Calculated properties

Q: What does r2SCAN+rVV10 with HSE06 band edges give for a native Pb interstitial in alpha-lead(II) oxide (remark: further charges may be stable)?
A: The (2+/0) transition level above the valence band is 1.34 eV, the (2+/0) transition level below the conduction band is 0.55 eV, the (0/-) acceptor level above the valence band is 1.73 eV, the (0/-) acceptor level below the conduction band is 0.16 eV, the (-/2-) double acceptor level above the valence band is 1.88 eV and the (-/2-) double acceptor level below the conduction band is 0.01 eV.

Task: estimate the DFT (r2SCAN) result for an isolated Al solute atom in hexagonal Mo₉Se₁₁ in P6₃/m (remark: it replaces Mo).
Answer: enthalpy of solution at saturation 1.19 eV and solute relaxation volume 1.1 Å³ per solute atom

Task: estimate the DFT (r2SCAN) result for tetragonal MgFeIr₄Ga₂ (001) in P4/mmm (outermost layer half a plane of MgGa, subsurface 2 Ir).
Answer: outward displacement of the outermost Mg atoms relative to the slab centre -0.03 Å and outward displacement of the outermost Ga atoms relative to the slab centre -0.31 Å

Task: estimate the DFT (r2SCAN) result for hexagonal NpGa₂ (101̄0) in P6/mmm (outermost layer Ga, subsurface Np).
Answer: magnetic moment within the atomic spheres of the uppermost Np atoms 3.97 μ_B